DFT results

1. Rh₂Pt₃Zn₃ intermetallic (Pmmm): r2SCAN meta-GGA largest local moment 0.65 μ_B, magnetization 0.00 T, magnitude of the spin polarization at the Fermi level 0.00 %, energy of the lowest non-ferromagnetic order relative to the ferromagnetic state -8 meV per magnetic atom